CrSiS₃ [R3̄]; DFT-LDA (remark: not the ground state); magnetization M: 0.60 μB per atom